First-principles data

ZnCd2MgSe4 (#156), P_{Se} defect (next to 3 Mg and 1 Zn), 1 in 16 / DFT-r2SCAN (remark: doubtful: the moment doesn't fit the electron count, so bands are partly filled on this k-mesh) / net spin moment of the cell 0.794 μB / largest spin moment on one atom 0.285 μB
BaOsO3 (Pm-3m), Ru substituting for Os, 1 in 7 / DFT-HSE06 / net spin moment of the cell 14 μB / largest spin moment on one atom 1.215 μB
MnCuSrTe3 (#11), neutral Va_{Te} defect (next to 3 Cu and 1 Mn), 24-atom cell / HISS / net spin moment of the cell 18 μB / largest spin moment on one atom 4.517 μB
beta-GaS (P63/mmc), In substituting for S, 1 in 16 / r2SCAN+D3(BJ) (remark: doubtful) / net spin moment of the cell 0.125 μB / largest spin moment on one atom 0.011 μB
VTiSrO5 (#15), Rb_{Sr} defect, 1 in 4 / AM05 / net spin moment of the cell 2.999 μB
SrHfO3 (Pnma), Ti substituting for Sr, 1 in 8 / r2SCAN+D3(BJ) / net spin moment of the cell 2 μB / largest spin moment on one atom 1.492 μB
zirconium orthogermanate (#15), Mn_{Zr} defect, 1 in 4 / DFT-r2SCAN / net spin moment of the cell 2.999 μB / largest spin moment on one atom 3.005 μB
Cd2MgCl6, neutral Va_{Cl} defect (next to 1 Cd and 2 Mg) in a sheet, 27-atom cell / DFT-PBEsol / net spin moment of the cell 1 μB / largest spin moment on one atom 0.282 μB
wurtzite zinc monoselenide (#186), Ta_{Zn} defect, 4.17% Ta / r2SCAN+rVV10 (remark: doubtful: the moment doesn't fit the electron count, so bands are partly filled on this k-mesh) / net spin moment of the cell 2.75 μB / largest spin moment on one atom 1.458 μB
ZnTe (F-43m), P substituting for Zn, 1 in 16 / DFT-HSE06 (remark: doubtful) / net spin moment of the cell 1 μB / largest spin moment on one atom 0.286 μB
Mo2NbSe6, neutral Nb_{Mo} defect (site 2 of 2) in a sheet, 27-atom cell / DFT-r2SCAN (remark: doubtful: the moment doesn't fit the electron count, so bands are partly filled on this k-mesh) / net spin moment of the cell 3.738 μB / largest spin moment on one atom 0.409 μB
cadmium(II) selenide (#160), neutral Va_{Cd} defect (site 3 of 3), 24-atom cell / DFT (LDA) (remark: doubtful: the moment doesn't fit the electron count, so bands are partly filled on this k-mesh) / net spin moment of the cell 0.663 μB / largest spin moment on one atom 0.076 μB